Simulation summary

- cubic GaNiPdTi (F-43m, cubic): AM05 calculated band gap 0.00 eV
- monoclinic Bi2ScYO8 (P2, monoclinic): DD-r2SCANH+SOC calculated band gap 3.10 eV
- monoclinic Mg5CaSe6 (C2/m, monoclinic): r2SCAN+rVV10 calculated band gap 2.82 eV
- rhombohedral SnAlMo3Nb3 (R3, rhombohedral): hybrid DFT (HSE06) calculated band gap 0.00 eV
- La6N4TeS (C2/m): hybrid DFT (HSE06) calculated band gap 0.00 eV
- monoclinic Ga2AlAsO7 (Cm, monoclinic): optB88-vdW calculated band gap 3.10 eV
- TiAu2Ga (P63/mmc): hybrid DFT (HSE06) calculated band gap 0.00 eV
- tetragonal GaAlPd2 (P4/mmm, tetragonal): hybrid DFT (HSE06) calculated band gap 0.00 eV